Calculated properties

- SiO2/Si(001) (model 2), Si atom (bonded to 1 H at 1.49 Å and 3 Si at 2.27 to 2.33 Å; 1.2 Å into the Si from the interface) in a stack: HSE06 ΔSCF (remark: atoms' shifts narrowly missed their lab check; one small model of the interface; the frozen core made Si's shifts 12% too large in test molecules) Si 2p chemical shift from the average binding energy in the bulk-like region of the elemental Si -0.01 eV